Computed values

DFT-r2SCAN predicts that Hf2TiAuC [#123] has a main component Vzz of the EFG tensor at Hf of -49.2 ×10²¹ V/m², a magnitude of the Hf quadrupole coupling constant of 4013 MHz and a highest nuclear quadrupole resonance frequency of hafnium of 860 MHz. DFT-r2SCAN predicts that SrIrZn2 [#63] has a main component Vzz of the EFG tensor at Ir of 9.42 ×10²¹ V/m² and an EFG asymmetry parameter η at the Ir site of 0.20. DFT-r2SCAN predicts that HgIr2S4 [Fd-3m] has a main component Vzz of the EFG tensor at Hg of 0.00 ×10²¹ V/m², a main component Vzz of the EFG tensor at Ir of -12.9 ×10²¹ V/m², an EFG asymmetry parameter η at the Ir site of 0.00, a magnitude of the Ir quadrupole coupling constant of 254 MHz and a highest nuclear quadrupole resonance frequency of iridium of 127 MHz. DFT-r2SCAN predicts that AgPdIrF6 [#102] has a main component Vzz of the EFG tensor at Ir of 10.1 ×10²¹ V/m², an EFG asymmetry parameter η at the Ir site of 0.20, a magnitude of the Ir quadrupole coupling constant of 199 MHz and a highest nuclear quadrupole resonance frequency of iridium of 100 MHz. DFT-r2SCAN predicts that Pt2NiIn [#139] has a main component Vzz of the EFG tensor at Pt of 14.3 ×10²¹ V/m² and an EFG asymmetry parameter η at the Pt site of 0.05. DFT-r2SCAN gives Ta2MoAu [#123] a main component Vzz of the EFG tensor at Au of -13.1 ×10²¹ V/m², an EFG asymmetry parameter η at the Au site of 0.00, a magnitude of the Au quadrupole coupling constant of 173 MHz and a highest nuclear quadrupole resonance frequency of gold of 86.6 MHz. DFT-r2SCAN predicts that AgAu4Zn4 [#87] has a main component Vzz of the EFG tensor at Au of 5.02 ×10²¹ V/m², an EFG asymmetry parameter η at the Au site of 0.40, a magnitude of the Au quadrupole coupling constant of 66.4 MHz and a highest nuclear quadrupole resonance frequency of gold of 34.1 MHz. r2SCAN+U gives BiW4O12 [#69] a main component Vzz of the EFG tensor at Bi of 6.53 ×10²¹ V/m², an EFG asymmetry parameter η at the Bi site of 0.70, a magnitude of the Bi quadrupole coupling constant of 66.6 MHz and a highest nuclear quadrupole resonance frequency of bismuth of 10.7 MHz. DFT-r2SCAN predicts that TaNbRuPt [#47] has a main component Vzz of the EFG tensor at Ta of -0.81 ×10²¹ V/m², an EFG asymmetry parameter η at the Ta site of 0.42, a magnitude of the Ta quadrupole coupling constant of 61.8 MHz, a highest nuclear quadrupole resonance frequency of tantalum of 13.0 MHz and an EFG asymmetry parameter η at the Nb site of 0.39. DFT-r2SCAN predicts that ordered Ba1.5Sr0.5In [#26] has a main component Vzz of the EFG tensor at Sr of 1.15 ×10²¹ V/m², an EFG asymmetry parameter η at the Sr site of 0.06, a magnitude of the Sr quadrupole coupling constant of 8.46 MHz and a highest nuclear quadrupole resonance frequency of strontium of 1.41 MHz. DFT-r2SCAN predicts that La2IrCu [#38] has a main component Vzz of the EFG tensor at Ir of -16.5 ×10²¹ V/m², an EFG asymmetry parameter η at the Ir site of 0.79, a magnitude of the Ir quadrupole coupling constant of 325 MHz and a highest nuclear quadrupole resonance frequency of iridium of 179 MHz. DFT-r2SCAN predicts that RbHgIrF6 [P312] has a main component Vzz of the EFG tensor at Hg of 18.6 ×10²¹ V/m² and an EFG asymmetry parameter η at the Hg site of 0.00. DFT-r2SCAN gives SrMgPt [#129] a main component Vzz of the EFG tensor at Pt of -7.57 ×10²¹ V/m² and an EFG asymmetry parameter η at the Pt site of 0.00. DFT-r2SCAN gives Y4RuIr [C2/c] a main component Vzz of the EFG tensor at Ir of 16.6 ×10²¹ V/m² and an EFG asymmetry parameter η at the Ir site of 0.66. DFT-r2SCAN predicts that LaY2Au2 [#127] has a main component Vzz of the EFG tensor at La of 11.1 ×10²¹ V/m², a magnitude of the La quadrupole coupling constant of 55.4 MHz and a highest nuclear quadrupole resonance frequency of lanthanum of 11.9 MHz. r2SCAN+rVV10 predicts that K3Os(SO2)(CN)4·H2O [#2] has a main component Vzz of the EFG tensor at Os of 37.0 ×10²¹ V/m², an EFG asymmetry parameter η at the Os site of 0.99, a magnitude of the Os quadrupole coupling constant of 768 MHz and a highest nuclear quadrupole resonance frequency of osmium of 443 MHz. DFT-r2SCAN gives MnRhCuAu [#119] a main component Vzz of the EFG tensor at Au of 17.9 ×10²¹ V/m² and an EFG asymmetry parameter η at the Au site of 0.00. DFT-r2SCAN predicts that La8CoIrPd2 [P2/m] has a main component Vzz of the EFG tensor at Ir of -22.4 ×10²¹ V/m² and an EFG asymmetry parameter η at the Ir site of 0.90. DFT-r2SCAN gives Pd5AuGe [#123] a main component Vzz of the EFG tensor at Au of 2.61 ×10²¹ V/m², an EFG asymmetry parameter η at the Au site of 0.00, a magnitude of the Au quadrupole coupling constant of 34.5 MHz and a highest nuclear quadrupole resonance frequency of gold of 17.3 MHz. DFT-r2SCAN predicts that Ir2ZrSn [P63/mmc] has a main component Vzz of the EFG tensor at Ir of -22.6 ×10²¹ V/m² and an EFG asymmetry parameter η at the Ir site of 0.00. DFT-r2SCAN predicts that YAu3Al7 [#167] has a main component Vzz of the EFG tensor at Au of -6.07 ×10²¹ V/m², an EFG asymmetry parameter η at the Au site of 0.83, a magnitude of the Au quadrupole coupling constant of 80.3 MHz and a highest nuclear quadrupole resonance frequency of gold of 44.5 MHz. r2SCAN+rVV10 predicts that AuIn4S3 [#59] has a main component Vzz of the EFG tensor at Au of 21.7 ×10²¹ V/m², an EFG asymmetry parameter η at the Au site of 0.85, a magnitude of the Au quadrupole coupling constant of 287 MHz and a highest nuclear quadrupole resonance frequency of gold of 160 MHz. DFT-r2SCAN predicts that LaYIr [#12] has a main component Vzz of the EFG tensor at Ir of 32.0 ×10²¹ V/m², an EFG asymmetry parameter η at the Ir site of 0.06, a magnitude of the Ir quadrupole coupling constant of 632 MHz and a highest nuclear quadrupole resonance frequency of iridium of 316 MHz. DFT-r2SCAN predicts that BaSr2CaAg [P4/mmm] has a main component Vzz of the EFG tensor at Ag of -2.14 ×10²¹ V/m² and an EFG asymmetry parameter η at the Ag site of 0.00. DFT-r2SCAN predicts that Na3AuO2 [#136] has a main component Vzz of the EFG tensor at Au of -54.4 ×10²¹ V/m², an EFG asymmetry parameter η at the Au site of 0.05, a magnitude of the Au quadrupole coupling constant of 720 MHz and a highest nuclear quadrupole resonance frequency of gold of 360 MHz. r2SCAN+U gives NiAuO2 [#166] a main component Vzz of the EFG tensor at Au of -27.3 ×10²¹ V/m² and an EFG asymmetry parameter η at the Au site of 0.00. DFT-r2SCAN gives Rh4PtZn2Sn [#123] a main component Vzz of the EFG tensor at Pt of -2.99 ×10²¹ V/m² and an EFG asymmetry parameter η at the Pt site of 0.00. DFT-r2SCAN gives cubic Laves phase LaIr2 a main component Vzz of the EFG tensor at Ir of -24.9 ×10²¹ V/m², an EFG asymmetry parameter η at the Ir site of 0.00, a magnitude of the Ir quadrupole coupling constant of 492 MHz and a highest nuclear quadrupole resonance frequency of iridium of 246 MHz. DFT-r2SCAN predicts that HgIr(PO4)2 [C2/m] has a main component Vzz of the EFG tensor at Hg of -49.0 ×10²¹ V/m², an EFG asymmetry parameter η at the Hg site of 0.35, a magnitude of the Hg quadrupole coupling constant of 458 MHz, a highest nuclear quadrupole resonance frequency of mercury of 234 MHz, a main component Vzz of the EFG tensor at Ir of -18.9 ×10²¹ V/m² and an EFG asymmetry parameter η at the Ir site of 0.15. DFT-r2SCAN predicts that Ba2Rh3IrGe4 [P-4m2] has a main component Vzz of the EFG tensor at Ir of 10.3 ×10²¹ V/m² and an EFG asymmetry parameter η at the Ir site of 0.00. DFT-r2SCAN predicts that Ca3Au2Al4 [#12] has a main component Vzz of the EFG tensor at Au of 17.6 ×10²¹ V/m², an EFG asymmetry parameter η at the Au site of 0.90, a magnitude of the Au quadrupole coupling constant of 232 MHz and a highest nuclear quadrupole resonance frequency of gold of 131 MHz. DFT-r2SCAN predicts that TaRu2Au [#123] has a main component Vzz of the EFG tensor at Au of -0.58 ×10²¹ V/m², an EFG asymmetry parameter η at the Au site of 0.00, a magnitude of the Au quadrupole coupling constant of 7.67 MHz and a highest nuclear quadrupole resonance frequency of gold of 3.84 MHz.